Computed values

Q: What does PET-OMAD-S+D3(BJ) (machine-learned potential) give for Ga<sub>2</sub>AlNP<sub>2</sub> [Imm2] (under biaxial strain of -3% in the (001) plane, other dimensions fixed)?
A: The strain-induced change in total energy is 24.74 meV/atom and the average in-plane normal stress (+ tensile, − compressive) is -8.653 GPa.

Q: What does vdW-DF2 give for LaAgOSe [P4/nmm] (+1% uniaxial strain along [001])?
A: The strain-induced change in total energy is 0.354 meV/atom and the applied uniaxial stress (σ > 0 for tension) is 0.540 GPa.

Q: What does DFT-r2SCAN give for InGa<sub>3</sub>P<sub>3</sub>Sb [Pm] ([010], [100] shear strain component = +4.5%)?
A: The strain-induced change in total energy is 6.273 meV/atom and the shear stress τ is 1.884 GPa.

Task: estimate the DFT-PBEsol result for the Ca-Zn-Ga-Al compound CaZnGa<sub>2</sub>Al [I-4m2] ((001) in-plane biaxial strain of +3%) (remark: doubtful).
Answer: strain-induced change in total energy 13.16 meV/atom

Q: What does r2SCAN+rVV10+SOC give for SbS<sub>2</sub> [C2/m] ((001) in-plane biaxial strain of -0.5%)?
A: The strain-induced change in total energy is 0.359 meV/atom and the average in-plane normal stress (+ tensile, − compressive) is -0.493 GPa.

Q: What does PET-OMAD-S (machine-learned potential) give for HfNiP (hafnium nickel phosphide) [P-6m2] ((0001) in-plane biaxial strain of +1.2%)?
A: The strain-induced change in total energy is 4.409 meV/atom and the average in-plane normal stress (+ tensile, − compressive) is 4.221 GPa.

Task: estimate the DFT-PBEsol result for orthorhombic LaGaO<sub>3</sub> [Pnma] ([001], [010] shear strain component = +3%).
Answer: strain-induced change in total energy 3.110 meV/atom and shear stress τ 2.825 GPa

Q: What does rVV10 give for InGa2Te2Se [Cm] (+3% biaxial strain in the (001) plane)?
A: The strain-induced change in total energy is 9.227 meV/atom and the average in-plane normal stress (+ tensile, − compressive) is 1.425 GPa.